Computed values

At the HSE06 level, TiNbVW (F-43m, cubic) (+0.75% equibiaxial strain in (001)) shows a calculated energy band gap of 0.0 eV.
At the M05-2X level, RaSr2Se3 (P-3m1) (+2% biaxial strain in the (11-20) plane, other dimensions held) shows a calculated energy band gap of 5.2 eV.
According to r²SCAN+rVV10, VB3 (R-3m, rhombohedral) (constrained to the WB3 lattice) has a calculated energy band gap of 0.0 eV.
According to PBEsol, W5Cr (P4/mmm, tetragonal) (constrained to the V5Cr lattice) has a calculated energy band gap of 0.0 eV.
According to HSE06, Mg4CdO5 (C2/m) has a calculated energy band gap of 4.4 eV.
At the r²SCAN level, Mg4NiZn3 (P4/mmm, tetragonal) shows a calculated energy band gap of 0.0 eV.
According to PBEsol, SrCaNI (P-3m1, trigonal) has a calculated energy band gap of 2.0 eV.
According to LDA, Y4Au3Cd (P4/mmm, tetragonal) has a calculated energy band gap of 0.0 eV.
According to LAK, zinc-blende GaBi (F-43m) has a calculated energy band gap of 0.0 eV.
According to HSE06, V3Mo3Al2C4 (P-3m1, trigonal) has a calculated energy band gap of 0.0 eV.
At the PBEsol+DMFT level, TiCu (P2_1/m, monoclinic) (constrained to the TiPt lattice) shows a calculated energy band gap of 0.0 eV.
According to PBEsol, HfNbBN (R3m, rhombohedral) (constrained to the HfNbCN lattice) has a calculated energy band gap of 0.0 eV.
According to revM11, ordered Sn0.25Si0.75 (P-4m2, tetragonal) has a calculated energy band gap of 4.4 eV.
According to HSE06, Cd2SnO4 (Pbam) has a calculated energy band gap of 2.1 eV.
At the HSE06 level, Ta2NiPdAl2 (C2/m) shows a calculated energy band gap of 0.0 eV.
According to LC-ωPBE, Bi2ZrO5 (Cmc21) has a calculated energy band gap of 8.6 eV.